rutile TiO2 supercell (8 formula units) with 1 B substituting for Ti and 1 F for O, lowest-energy config. found, stress = 0, SG P1, ideal rutile axes, a ≤ b; DFT (LDA) (remark: not checked against measurements; the cell is polar, so this may be a frozen ferroelectric's response; undoped rutile TiO2 comes out much too soft; includes local shifts around the defects); point-charge polarization with formal ionic charges: 28.6 μC/cm²
perovskite SrTiO3:La,Ga (1 La_Sr + 1 Ga_Ti per 8 f.u.), P1, one SQS, σij = 0, pseudocubic frame with a ≤ b ≤ c; DFT-PBEsol (remark: not checked against measurements; functionals disagree on how polar it is; the cell is polar, so this may be a frozen ferroelectric's response; omits the quantum motion that keeps real SrTiO3 non-polar; includes local shifts around the defects); point-charge polarization with formal ionic charges: 4.9 μC/cm²
perovskite phase of BaTiO3, (001) film coherently strained to SrVO3, space group P4mm, pseudocubic axes with a ≤ b; r²SCAN+rVV10 (remark: not checked against measurements; the cell is polar, so this may be a frozen ferroelectric's response); point-charge polarization with formal ionic charges: 44.0 μC/cm²
perovskite SrTiO3 with 2 substitutional Ga_Ti and 1 V_O in 8 formula units, lowest arrangement found, stress-free, space group Pmm2, pseudocubic axes a ≤ b ≤ c; r²SCAN+rVV10 (remark: not checked against measurements; the cell is polar, so this may be a frozen ferroelectric's response; its symmetry isn't settled; omits the quantum motion that keeps real SrTiO3 non-polar; includes local shifts around the defects); point-charge polarization with formal ionic charges: 1.3 μC/cm²
rutile-phase TiO2 containing 1 Mg in place of Ti and 1 vacant O site per 8 formula units, most energetically favorable configuration examined, (101) film epitaxially constrained to the MoO2 lattice, symmetry P1, ideal rutile parent-cell axes; DFT (LDA) (remark: not checked against measurements; for one orientation of the dopants; the cell is polar, so this may be a frozen ferroelectric's response; undoped rutile TiO2 comes out much too soft; includes local shifts around the defects); point-charge polarization with formal ionic charges: 15.3 μC/cm²
perovskite CaTiO3 with 3 Ti replaced by Zr in a supercell of 8 formula units, P1, one SQS, σij = 0, pseudocubic frame with a ≤ b ≤ c; DFT-PBEsol (remark: not checked against measurements; the cell is polar, so this may be a frozen ferroelectric's response; includes local shifts around the defects); point-charge polarization with formal ionic charges: 6.5 μC/cm²
Ruddlesden-Popper Sr2TiO4, (001) film clamped to the lattice of SrMoO3, space group Fmm2, the ideal Ruddlesden-Popper cell's axes a ≤ b; DFT-PBEsol (remark: not checked against measurements; functionals disagree on how polar it is; the cell is polar, so this may be a frozen ferroelectric's response; its symmetry isn't settled); point-charge polarization with formal ionic charges: 7.9 μC/cm²
perovskite SrTiO3 with 3 Sr replaced by Ba in a supercell of 4 formula units, lowest arrangement found, (001) film clamped to the lattice of SrVO3, space group P4mm, pseudocubic axes a ≤ b; DFT (LDA) (remark: not checked against measurements; functionals give different forms of the perovskite cell; for one orientation of the dopants; the cell is polar, so this may be a frozen ferroelectric's response; omits the quantum motion that keeps real SrTiO3 non-polar; includes local shifts around the defects); point-charge polarization with formal ionic charges: 37.1 μC/cm²
rutile-phase TiO2 containing 2 Al in place of Ti and 1 vacant O site per 16 formula units, coherent (110) epitaxy on SnO2, most stable of the configurations tested, P1, ideal rutile setting with a ≤ b; DFT-PBEsol (remark: not checked against measurements; the rutile cell can't hold a distortion that may lower it; for one orientation of the dopants; the cell is polar, so this may be a frozen ferroelectric's response; undoped rutile TiO2 comes out much too soft; includes local shifts around the defects); point-charge polarization with formal ionic charges: 8.9 μC/cm²
rutile TiO2 with 1 Ti replaced by La and 1 by Ta in a supercell of 16 formula units, lowest-energy config. found, stress = 0, SG P1, ideal rutile axes, a ≤ b; DFT-PBEsol (remark: not checked against measurements; the rutile cell is partly reconstructed; the rutile cell can't hold a distortion that may lower it; the cell is polar, so this may be a frozen ferroelectric's response; undoped rutile TiO2 comes out much too soft; includes local shifts around the defects); point-charge polarization with formal ionic charges: 21.1 μC/cm²
Ca-alloyed RP Sr3Ti2O7 (1 Sr → Ca per 2 f.u.), stress-free, space group P1, the ideal Ruddlesden-Popper cell's axes a ≤ b; DFT (LDA) (remark: not checked against measurements; the cell is polar, so this may be a frozen ferroelectric's response; includes local shifts around the defects); point-charge polarization with formal ionic charges: 4.8 μC/cm²
rutile TiO2 with 1 La for Ti and 1 Sb for Ti in 8 formula units, lowest arrangement found, stress-free, space group C2, the ideal rutile cell's axes a ≤ b; DFT-PBEsol (remark: not checked against measurements; the rutile cell is partly reconstructed; functionals give different forms of the rutile cell; the cell is polar, so this may be a frozen ferroelectric's response; undoped rutile TiO2 comes out much too soft; includes local shifts around the defects); point-charge polarization with formal ionic charges: 6.1 μC/cm²